Computed values

At the AM05 level, TiAl [P-6m2] shows a lowest optical phonon at the zone centre (negative if imaginary) of 185.1 cm⁻¹.